According to PBEsol+DMFT at 600 K with a fixed double counting, HfFe6Ga6 [Immm] has a magnetic-ion contribution to the states at the poorer edge of the DMFT gap (0 if there is no gap or a wide band sets it) of 0.00 % and a site-averaged persistent magnetic moment μ_Fe in DMFT of 1.47 Bohr magnetons.

At the HSE06 level, K3FeAs2O6 [P-3m1] shows a theoretical smallest valence-to-conduction band separation at the same k-point of 2.56 eV, a theoretical density of 3.69 g/cm³ and a decomposition energy (negative if stable) of 52 meV per atom.

At the r²SCANh level, MgHfN2 [I41/amd] shows a formation energy per atom of -1.70 eV atom⁻¹.

At the r²SCAN+U level, PbTiO4 [I41md] shows a modulus of rigidity (G) of 67 GPa and an elastic modulus (E) of 179 GPa.

According to r2SCAN, TmMn6Sn6 [P6/mmm] has a theoretical density of 8.09 g/cm³, a decomposition energy (negative if stable) of 0 meV per atom and an electronic DOS g(EF) of 0.51 per eV per atom.

According to r2SCAN, TiFe6Ge6 [P6/mmm] has a formation energy per atom of -0.15 eV atom⁻¹.

At the the RPA on formation and cohesion (on r²SCAN's orbitals) level, Zr6C3O2 [C2/m] shows a RPA cohesive energy of 7.30 eV atom⁻¹.

According to r2SCAN, Li2CuAl [F-43m] has a B0 of 58 GPa.

According to PBEsol, harmonic, LaHg3 [P63/mmc] has a lowest Γ-point optical phonon frequency (PBEsol, negative if imaginary) of 3 1/cm, a highest Γ-point phonon frequency without LO-TO splitting (PBEsol) of 126 1/cm, a minimum phonon wavenumber over wave vectors that double the unit cell (DFT-PBEsol, negative when imaginary) of 19 1/cm, a GGA-PBEsol frequency of the leading phonon instability (negative, 0 if absent) of 0 1/cm, a maximum lattice vibrational frequency at the PBEsol level of 126 1/cm and an average phonon wavenumber in GGA-PBEsol of 67 1/cm.

According to r2SCAN, a (012) slab of Ca4NiCo3Si8O24 [P1] has a specific surface energy of 1.02 J m⁻².

According to r2SCAN, Mg2Au3Ga [P-3m1] has a volume per atom of 17.2 Å3/atom.

According to r2SCAN, Y4Ni3Zn [Pmm2] has a B0 of 75 GPa.